We ran optB86b-vdW on r2SCAN geometries on vacancy-assisted Fe migration in TaN [P$\bar{6}$m2, no. 187] (substitutional on the Ta site, paired with V_Ta) (remark: not checked against measurements) and found that its E$_b$(solute–vacancy), with E$_b$ > 0 for attraction is 0.31 eV.
We ran optB86b-vdW on r2SCAN geometries on vacancy-assisted Ni migration in IrAl [Pm$\bar{3}$m, no. 221] (substitutional on the Ir site, paired with V_Ir) (remark: not checked against measurements; may not be converged with the cell's size) and found that its E$_b$(solute–vacancy), with E$_b$ > 0 for attraction is -0.14 eV.